crystal; symmetry; system; method; remark; result; lab value
Sn2Ge2Se3Te; Pm; -; LDA; doubtful: the gap is so narrow that the bands may be inverted; effective mass of electrons 0.15 mₑ; -
lonsdaleite (C); P63/mmc; (10-11) slab, 8.7 Å film, hydrogen-capped; r²SCAN; doubtful: it includes the strain energy of another functional's geometry; γ (relative to bulk and molecular H2) -0.952 J/m²; -
AgAl5; P2/m; (001) surface, 6.9 Å film; LDA; -; density of electronic states g(E) within roughly 0.2 eV on either side of the Fermi level 0.507 states/eV per atom; -
PbSiAs2; R3m; 2D slab, 1 layer; PBE+D3(BJ); -; ΔHf 0.21 eV per atom; -
CaF2-type NiSi2; -; -; GGA-PBEsol; doubtful: it includes the strain energy of another functional's geometry; ΔHf -0.44 eV per atom; formation enthalpy -85.8 kJ/mol, or -0.296 eV/atom
intermetallic CoAl(11-20) surface; R-3m; 6.8 Å film; GGA-PBE; -; "avg. NN distance rNN 2.434 Å; z_max − z_min of the slab's atomic positions 5.542 Å; minimum nearest-neighbour distance 2.356 Å"; -
zinc-blende FeN; F-43m; Co atom occupying a Fe lattice site (Co_{Fe}), 1 in 16; GGA-PBE; doubtful; density of electronic states g(E) within roughly 0.4 eV on either side of the Fermi level 0.619 states/eV per atom; -
PtPb; P63/mmc; (10-10) surface, 3.8 Å film; PET-MAD-S 1.6 (machine-learned potential); -; surface energy γ 0.77 J/m²; -
TaNbW2Se3S5; Pm; -; r2SCAN+rVV10; -; density of electronic states g(E) within roughly 0.4 eV on either side of the Fermi level 0.325 states/eV per atom; -
SrSiN2; P21/c; neutral Sr vacancy (V_{Sr}), 32-atom cell, from the pure elements; MACE-MPA-0 (machine-learned potential); -; formation energy E_f 4.28 eV; -
tantalum niobium molybdenum silicide TaNbMoSi6; P2; neutral Nb vacancy (V_{Nb}), 36-atom cell, from the pure elements; PET-OMAD-S (machine-learned potential); -; formation energy E_f 3.61 eV; -
stannite Cu2HgSnSe4; I-42m; -; HSE06; -; "calculated maximum gap around the Fermi energy 0.298 eV; calculated HOMO-LUMO gap 0.298 eV"; band gap 0.17 eV (tetragonal)